Computed values

- Nb₂CSSe (space group No. 156), two-dimensional (2D) nanosheet, N = 3 layers: r2SCAN+D3(BJ) (remark: doubtful) WF 5.15 eV
- NiTiP (space group No. 62), (0 0 1) slab, 6.9 Å thick film: PBEsol WF 3.75 eV
- Ti4FeRh (space group P4/mmm), (110) surface, 4.2 Å film: HSE12+SOC WF 4.09 eV
- Y₂CI₂, substitutional hafnium on the yttrium site (Hf_Y) in a sheet, 1 out of 14: vdW-DF2 (remark: doubtful) WF 4.59 eV
- VB₃ (space group No. 166), (112̄0) slab, 5.8 Å thick film: PBEsol WF 4.92 eV
- PbBa₂ (space group No. 62), (0 0 1) slab, 21.2 Å thick film: r2SCAN+rVV10 WF 2.85 eV
- ordered Mg₀.₇₅Zn₀.₂₅Au (space group No. 123), (1 1 0) slab, 11.5 Å thick film: r²SCAN WF 4.27 eV
- B2 UAs, (1 1 0) slab, 14.6 Å thick film: LDA WF 3.74 eV
- Cu₆PdPt₅ (space group No. 10), (0 0 1) slab, 6.5 Å thick film: LDA WF 5.77 eV
- NiRh₈ (space group No. 139), (1 1 0) slab, 16.9 Å thick film: HSE03 WF 5.16 eV
- Sc₂YTe₄, (001) slab, thickness t ≈ 13 Å (ordered-cell indices): PBEsol WF 4.77 eV
- Zr₂N (space group No. 164), (101̄0) slab, 8.5 Å thick film: v2-sregTM WF 3.31 eV
- Ga₂Co₄Ca₃ (space group No. 12), (1 1 0) slab, 7.6 Å thick film: r²SCAN WF 3.21 eV
- InAg₃Ba (space group No. 107), (1 0 0) slab, 7.5 Å thick film: PBEsol WF 3.61 eV
- CaSr₂Ba₃ (space group No. 65), (1 0 0) slab, 9.9 Å thick film: optB88-vdW WF 2.44 eV
- WZr₂Ge₂ (space group No. 127), (1 0 0) slab, 6.8 Å thick film: PBEsol WF 4.00 eV
- BiIn (space group No. 59), (0 1 0) slab, 14.1 Å thick film: HISS+SOC WF 3.95 eV
- In3Sn (space group Pm-3m), (111) surface, 10.8 Å film: r2SCAN+SOC WF 3.79 eV
- Cu₂Ti₃ (space group No. 139), (1 1 0) slab, 8.7 Å thick film: BEEF-vdW WF 4.30 eV
- Ti6CBi2 (space group I4/mmm), (101) surface, 4.8 Å film: PBEsol WF 4.03 eV
- InAgCa₂, (100) slab, approximately 10 Å thick, {110} in cubic notation, with lanthanum replacing the outermost calcium: r²SCAN WF 2.93 eV
- Ti₄C₂GeSn (space group No. 187), (112̄0) slab, 7.8 Å thick film: PBEsol WF 3.66 eV
- Au₂RhSr₈ (space group No. 12), (1 1 0) slab, 7.6 Å thick film: BEEF-vdW WF 2.78 eV
- TaNb2Mo3 (space group Pmma), (001) surface, 9.6 Å film: HSE12s+SOC WF 3.68 eV